DFT results

Ga2 Ir3 Sr1 (space group P6/mmm) / r²SCAN / E_f -0.55 eV/atom